GaEt3 adsorbed on Ge(100)-(2×1), with one OH and one H on each dimer, and every OH on the same side of the row, coverage 0.78 per nm², intact / r2SCAN+rVV10 (remark: at best metastable, as a reacted form is lower in r2SCAN+rVV10) / minimum Ga-O distance between adsorbate Ga and surface O: 2.10 Å / largest Ga-C bond length change upon adsorption: 0.031 Å